Compound & Space group & Case & Functional & Mean initial-state estimate of the Ir 4f7/2 binding energy [eV] & Range of the initial-state estimates of Ir 4f7/2 over the sites [eV] \\
\hline
distrontium iridium tetroxide & I4/mmm & element: Ir & r2SCAN, initial state alone & 61.53 & 0.00 \\